Computed values

compound & space group & system & theory & remark & result \\
\hline
Ca$_{2}$Au$_{4}$GaGe$_{3}$ & No. 115 & at 8 GPa & r2SCAN meta-GGA & doubtful: the average over energy may be far from the value at the Fermi level itself, and can even change the other way & DOS within ~0.2 eV of E$_{F}$ 0.353 states/eV per atom \\
Mg$_{2}$Sc$_{6}$O & No. 225 & at 4.5 GPa & MS-B86bl & - & DOS within ~0.2 eV of E$_{F}$ 0.950 states/eV per atom \\
ZrSnSi$_{2}$O$_{8}$ & No. 82 & -3% biaxial strain in the (001) plane & rigid-ion Morse (force field) & - & elastic strain energy 34.26 meV/atom; mean biaxial stress (tension positive) -19.00 GPa \\
Y2Au3Si & Pmm2 & +1.5% biaxial strain in the (100) plane & MACE-MPA-0 (machine-learned potential) & - & mean atomic volume 21.6 Å³/atom \\
NbV$_{2}$Ge$_{6}$ & No. 21 & -0.75% biaxial strain in the (010) plane & optB88-vdW & - & computed bandgap 0.00 eV \\
V$_{2}$PdCu & No. 123 & +1.5% shear strain between [001] and [110] & AM05 & - & DOS within ~0.2 eV of E$_{F}$ 0.987 states/eV per atom; mean Fermi velocity ⟨v$_{F}$⟩ 3.119 10⁵ m/s; elastic strain energy 1.136 meV/atom; shear stress 1.877 GPa \\
Al$_{5}$PtNi$_{2}$ & No. 139 & - & PET-OMat-S (machine-learned potential) & - & E$_{f}$ -0.58 eV atom⁻¹ \\
MoAsP & No. 13 & on the lattice of NbAsP & r2SCAN meta-GGA & - & avg. NN distance r$_{NN}$ 2.529 angstrom; average distance from the Mo site to its 8 nearest neighbors 2.644 angstrom \\
CaPt2ZnSi & P4/nmm & - & r2SCAN meta-GGA & - & E$_{f}$ -0.95 eV atom⁻¹ \\
Mg$_{6}$TiO$_{8}$ & No. 225 & -1% uniaxial strain along [001] & HSE06 hybrid DFT & - & computed bandgap 5.54 eV \\
YBiS & P4/nmm & - & WC & - & DOS within ~0.4 eV of E$_{F}$ 0.129 states/eV per atom \\
TiFePb & No. 194 & - & SCAN+rVV10 & not the ground state; doubtful & DOS within ~0.2 eV of E$_{F}$ 0.900 states/eV per atom; spin polarization near the Fermi level -30.49 %; maximum site-projected spin moment 2.480 Bohr magnetons \\